1. Cs4Pu3O12 (space group I4/mmm, tetragonal): r2SCAN meta-GGA crystal density 6.80 g cm⁻³, energy relative to the most stable decomposition products 93 meV/atom, E_coh 4.77 eV per atom